DFT results

PBEsol predicts that Ca2MgNP [P4/mmm] (remark: without LO-TO splitting) has a highest Γ-point phonon frequency of 592 cm⁻¹. r2SCAN gives monoclinic NbW₂ [C2/m, No. 12] a lowest Γ-point phonon frequency excluding acoustic modes (imaginary reported as negative) of 153.4 cm⁻¹. PBEsol+D3(BJ) gives CsRbLi4BiSb [Pmm2] (at 8 GPa) a theoretical band gap of 0.9 eV. LDA predicts that orthorhombic CaAl₂Se₄ [Cccm, No. 66] has a volume of 24 A^3/atom. OFR2 predicts that trigonal AlB₂P₃ [P3m1, No. 156] (+1.5% uniaxial strain along [0001], other dimensions held) has an E_strain of 2.954 meV atom⁻¹ and a uniaxial tensile stress (negative in compression) of 4.591 GPa. r2SCAN gives orthorhombic Mo₂Pt₃Ag₃ [Amm2, No. 38] a DOS within ~0.2 eV of E_F of 0.933 states/eV per atom. PBEsol gives cubic Hf₂PdIr [Fm3̄m, No. 225] a Voigt-Reuss-Hill Poisson ratio ν_VRH of 0.425. DD-PBE0+SOC predicts that monoclinic BaSe₂S [Cc, No. 9] has a theoretical band gap of 2.6 eV.